We ran HSE06 hybrid DFT on Li(NH3)I in Cmc21 and found that its computed band gap Eg is 5.1 eV.
When trigonal RbLiCd2Bi2 in P-3m1 is calculated with HSE06 hybrid DFT, the computed band gap Eg is 0.0 eV.